Computed values

| formula | symmetry | case | functional | bulk modulus B0 [GPa] | experimental value |
|---|---|---|---|---|---|
| InBSb₂ | No. 160 | - | PET-MAD-S 1.6 (machine-learned potential) | 53 | - |
| ruthenium metal | No. 225 | - | DFT-PBE | 311 | Ru (hcp, P63/mmc): bulk modulus 320.8 GPa |
| Rb₃As₅O₉ | No. 157 | - | DFT-PBEsol | 15 | - |
| Al₂AsSb | No. 115 | - | SevenNet-0+D3(BJ) (machine-learned potential) | 62 | - |
| InBPAs | No. 160 | - | PBE+D3(BJ) | 80 | - |
| AlInCu₂O₄ | No. 164 | - | WC | 151 | - |
| In₂Ru₃Mn₃C₂ | No. 99 | - | MACE-MPA-0 (machine-learned potential) | 172 | - |
| AlGaSb₂ | No. 160 | - | DFT-PBE | 46 | - |
| PdPtCo₂ | No. 47 | - | MACE-MPA-0 (machine-learned potential) | 198 | - |
| Zr₂MgO₅ | No. 63 | - | SevenNet-0+D3(BJ) (machine-learned potential) | 141 | - |
| lithium nickelate | No. 123 | at the lattice parameters of LiTiO₂ | DFT-PBEsol | 115 | - |
| NiCs₂O₂ | No. 139 | at the lattice parameters of Rb₂NiO₂ | DFT-PBEsol | 51 | - |
| InGa2Al3P6 | P31m | - | DFT-r2SCAN | 86 | - |
| NiRb₂O₂ | No. 139 | - | DFT-PBEsol | 28 | - |
| titanium monocarbide | No. 225 | at the lattice parameters of TiN | DFT-PBEsol | 341 | unstrained TiC (cubic, Fm-3m): bulk modulus 242 GPa (polycrystal, 293 K) |
| cadmium metaarsenate | No. 162 | - | PET-OMat-S (machine-learned potential) | 128 | - |